{"compound": "WSSe", "space_group": "P3̄m1, No. 164", "system": "P substitutional on Se, 1 out of 8", "method": "rev-vdW-DF2", "substitution energy [eV]": 1.1}
{"compound": "alpha-Si3N4", "space_group": "P31c", "system": "Ge substituting for Si (site 2 of 2), 1 in 12", "method": "PBEsol+D3(BJ)", "remark": "doubtful: it includes the strain energy of another functional's geometry", "substitution energy [eV]": 2.5}
{"compound": "LuVS₄", "space_group": "I4₁/amd, No. 141", "system": "Ti substitutional on vanadium, 1 out of 6", "method": "SevenNet-l3i5 (machine-learned potential)", "substitution energy [eV]": -1.0}
{"compound": "gallium nitride (GaN)", "system": "Fe substitutional on Ga, 1 out of 24", "method": "DFT (r2SCAN)", "substitution energy [eV]": 1.6}
{"compound": "Fe₂CoPd", "space_group": "P4/mmm, No. 123", "system": "Al substitutional on Fe, 1 out of 16", "method": "DFT-PBEsol", "substitution energy [eV]": -1.5}
{"compound": "ordered Mg₀.₇₅Zn₀.₂₅O", "space_group": "R3̄m, No. 166", "system": "H substitutional on O (next to 6 Mg), 1 out of 36", "method": "MACE-MPA-0 (machine-learned potential)", "substitution energy [eV]": 6.0}
{"compound": "Bi2Sb4Te9", "space_group": "P1", "system": "P substituting for Te (site 3 of 9), 1 in 18", "method": "r2SCAN+D3(BJ)", "substitution energy [eV]": 1.2}
{"compound": "MoGeSi", "space_group": "I4mm, No. 107", "system": "Nb substitutional on Mo, 1 out of 9", "method": "DFT-PBE", "remark": "doubtful: it includes the strain energy of another functional's geometry", "substitution energy [eV]": -0.1}
{"compound": "C16 Zr2Ni", "space_group": "I4/mcm", "system": "Ti substituting for Zr, 1 in 16", "method": "DFT-PBE", "substitution energy [eV]": 0.2}
{"compound": "CSi7", "space_group": "P-4m2", "system": "P substituting for C, 1 in 4", "method": "DFT-PBE", "remark": "doubtful", "substitution energy [eV]": -2.1}
{"compound": "Ta₂HfAlC₂", "space_group": "P6̄m2, No. 187", "system": "Sn substitutional on Al (next to 6 Al and 6 Ta), 1 out of 6", "method": "PET-MAD-S 1.6 (machine-learned potential)", "substitution energy [eV]": 0.5}
{"compound": "Si₂CGe", "space_group": "R3m, No. 160", "system": "B substitutional on C (site 2 of 2), 1 out of 8", "method": "DFT-PBEsol", "substitution energy [eV]": -0.9}
{"compound": "gamma-indium monoselenide", "system": "Sn substitutional on In (site 1 of 2), 1 out of 14", "method": "PET-OMAD-S+D3(BJ) (machine-learned potential)", "substitution energy [eV]": 0.6}
{"compound": "ordered MgS₀.₇₅Te₀.₂₅", "space_group": "Pm, No. 6", "system": "Sb substitutional on Te (site 2 of 2), 1 out of 4", "method": "PET-OMat-S (machine-learned potential)", "substitution energy [eV]": 2.0}
{"compound": "ordered In₀.₂₅Al₀.₇₅As", "space_group": "I4/mmm, No. 139", "system": "Ge substitutional on Al (site 2 of 2), 1 out of 12", "method": "SevenNet-l3i5 (machine-learned potential)", "substitution energy [eV]": 0.6}
{"compound": "hexagonal rhenium diboride", "system": "C substitutional on B, 1 out of 16", "method": "PET-OMAD-S (machine-learned potential)", "substitution energy [eV]": 1.5}
{"compound": "TaNb₅As₃P₃", "space_group": "C2, No. 5", "system": "S substitutional on P (next to 6 Nb), 1 out of 9", "method": "DFT-PBEsol", "substitution energy [eV]": -0.3}
{"compound": "Ru₂Al₃", "space_group": "I4/mmm, No. 139", "system": "Zn substitutional on Al (next to 6 Al and 8 Ru), 1 out of 15", "method": "DFT-PBEsol", "substitution energy [eV]": 1.4}
{"compound": "TaSi2", "space_group": "P3212", "system": "As substituting for Si, 1 in 18", "method": "DFT (r2SCAN)", "substitution energy [eV]": 0.6}
{"compound": "ordered Si₀.₇₅Ge₀.₂₅O₂", "space_group": "Cmmm, No. 65", "system": "Ga substitutional on Si (site 2 of 2), 1 out of 6", "method": "DFT-PBE", "substitution energy [eV]": 4.2}
{"compound": "TaMoCo₄", "space_group": "F4̄3m, No. 216", "system": "Au substitutional on Co, 1 out of 16", "method": "DFT-PBEsol", "substitution energy [eV]": 1.2}
{"compound": "YSc2InN4", "space_group": "I4/mmm", "system": "Pb substituting for Sc, 1 in 8", "method": "PET-OMat-S (machine-learned potential)", "substitution energy [eV]": 6.0}
{"compound": "HgAl₂S₄", "space_group": "I4₁/amd, No. 141", "system": "In substitutional on Hg, 1 out of 4", "method": "MACE-MPA-0 (machine-learned potential)", "substitution energy [eV]": -0.7}
{"compound": "ordered Si₁.₅Ge₀.₅C", "space_group": "P2₁, No. 4", "system": "P substitutional on C (site 1 of 2), 1 out of 8", "method": "DFT-PBEsol", "substitution energy [eV]": 0.3}